fcc Cu with interstitial B at its Σ5 (210)[001] symmetric tilt grain boundary, GB doped with 1 B per 0.14 nm², tension along z (GB normal) at 0 K, εxx = εyy = 0, 30-site bicrystal, min. width 3.6 Å, inter-GB distance 12 Å, εzz referred to the undoped bicrystal length, σzz > 0 for tension
functional: RPBE
normal stress at 18% strain: 15.1 GPa
normal stress at 21% strain: 15.8 GPa
normal stress at 24% strain: 16.3 GPa
normal stress at 25.5% strain: 16.4 GPa